Crystal & System & Functional & Remark & Result \\
\hline
slab model of the monoclinic ZrO2 (110) surface (P21/c, free-standing, 8 cation layers) & clean film held at -3% biaxial lattice strain & r2SCAN+rVV10 & not checked against measurements & cation-plane spacing d(1–2), numbered from the outermost plane, mean of top and bottom 1.368 Å; cation-plane spacing d(2–3), numbered from the outermost plane, mean of top and bottom 2.256 Å; cation-plane spacing d(3–4), numbered from the outermost plane, mean of top and bottom 1.524 Å; cation-plane spacing d(4–5), numbered from the outermost plane, mean of top and bottom 2.161 Å \\
unsupported (112) nanosheet comprising 8 cationic layers of t-HfO2 (P42/nmc) & H2O adsorbed on both surfaces at 5 per 36 Å² each, indexed to lattice parameters 3.6, 3.6 and 5.2 Å & r2SCAN+rVV10 & not checked against measurements; the film left that phase as it relaxed, and what it became depends on the search & cation-plane spacing d(1–2), numbered from the outermost plane, mean of top and bottom 1.609 Å; cation-plane spacing d(2–3), numbered from the outermost plane, mean of top and bottom 2.025 Å; cation-plane spacing d(3–4), numbered from the outermost plane, mean of top and bottom 1.597 Å; cation-plane spacing d(4–5), numbered from the outermost plane, mean of top and bottom 2.032 Å \\
a free-standing (011) film of 7 cation layers cut from monoclinic (P21/c) Hf0.5Zr0.5O2 & Hf and Zr in alternate planes, bare & r2SCAN+rVV10 & not checked against measurements & cation interlayer distance d_1,2, counted from the higher-vacuum-level face 2.027 Å; cation interlayer distance d_2,3, counted from the higher-vacuum-level face 1.565 Å; cation interlayer distance d_3,4, counted from the higher-vacuum-level face 2.156 Å; cation interlayer distance d_4,5, counted from the higher-vacuum-level face 1.500 Å; cation interlayer distance d_5,6, counted from the higher-vacuum-level face 2.260 Å; cation interlayer distance d_6,7, counted from the higher-vacuum-level face 1.284 Å \\